Calculated properties

Task: estimate the rev-vdW-DF2//r2SCAN+rVV10 result for MeOH adsorbed on hydroxylated bixbyite Y2O3(111), with 3.1 bridging OH per nm² (undissociated, 0.52 molecules/nm²) (remark: not checked against measurements; a bond of the surface opens).
Answer: adsorption energy E_ads (negative = exothermic) -1.05 eV

Q: What does RPBE on r2SCAN geometries give for an additional rhodium atom in the amorphous TiB₂ matrix (optimized from starting points in the largest free-volume pockets, avg. over sites) (remark: not checked against measurements; a learned potential made the glass; the glass settled further at some sites)?
A: The solution energy relative to bulk Rh is -1.03 eV.

Task: estimate the B2GP-PLYP-D3(BJ)//ωB97X-D3(BJ) result for the gas-phase dissociative ionization e⁻ + Si(SiMe3)F2 → Si(SiMe3)F⁺ + F + 2 e⁻ (remark: not checked against measurements).
Answer: thermodynamic energy threshold E_thr at 0 K 12.83 eV

Task: estimate the RPBE on r2SCAN geometries result for cobalt at the aluminum position (Co_Al) in cubic scandium trialuminide (Pm-3m, No. 221) (remark: not checked against measurements).
Answer: Co impurity formation energy, referenced to bulk Co and bulk Al 0.04 eV